Task: estimate the r2SCAN, for the best-conducting or the mean polarisation result for Fe₈Ir [I4/mmm] (remark: above a zero of ε1 at 2.53 eV that is too damped to count).
Answer: ħω_p of the lowest plasmon (most conductive polarisation or polarisation average) 15.87 eV

Q: What does DFT (r2SCAN) give for LiMo₂O₈Y [P1̄]?
A: The crystallographic density Dx is 4.44 g/cc, the energy relative to the most stable decomposition products is 7 meV/atom and the cohesive energy of the solid is 5.91 eV per atom.
As measured, LiMo2O8Y (scheelite, I41/a) has a density of 4.67 g/cm³ (single crystal).